Computed values

Task: estimate the TM result for CaGaAlSe4 [Cmcm].
Answer: electron effective mass 0.46 m_0